Simulation summary

| formula | space group | theory | density [g/cm³] | cohesive energy [eV/atom] | states at Fermi level [per eV per atom] |
|---|---|---|---|---|---|
| ordered LiMg0.75Hg0.25 | R3m | r2SCAN | 3.25 | 1.64 | 0.33 |